- tetragonal La2NiIn8 (P4/mmm, No. 123): DFT (PBE) magnetic moment 0.00 μB per atom
- Mn2Co2N (Cmmm), +1.5% uniaxial strain along [100]: DFT (PBE) magnetic moment 1.40 μB per atom
- monoclinic MgCu2CoO4 (Pm, No. 6): optB88-vdW magnetic moment 0.00 μB per atom
- MnFe5Ni6 (P4/mmm), -3% biaxial strain in the (001) plane: DFT (PBE) magnetic moment 1.41 μB per atom
- hexagonal manganese diboride (P6/mmm, No. 191): DFT (PBE) (remark: not the ground state) magnetic moment 0.60 μB per atom; vs experiment: saturation moment per atom 0.0833 μB (AlB2 type, bulk magnetic measurements)
- cubic NiMn2Te4 (Fd-3m, No. 227): WC (remark: doubtful) magnetic moment 0.89 μB per atom
- B2 NiMn (Pm-3m, No. 221), under uniaxial strain of -4.5% in the [111] direction, other dimensions fixed: PW91 magnetic moment 2.13 μB per atom
- rhombohedral IrRhCo2 (R-3m, No. 166): DFT (PBE) magnetic moment 0.90 μB per atom
- trigonal TaCrMo4N6 (P3m1, No. 156): DFT (PBEsol) magnetic moment 0.00 μB per atom
- monoclinic Mg3MnCr8O16 (Cm, No. 8): r2SCAN meta-GGA magnetic moment 0.18 μB per atom
- Cr2O3 (R-3c), at 5 GPa: rev-vdW-DF2 magnetic moment 0.00 μB per atom
- rhombohedral MnFe3 (R-3m, No. 166), (11-20) biaxial strain, ε = +0.5%: DFT (PBEsol) magnetic moment 1.78 μB per atom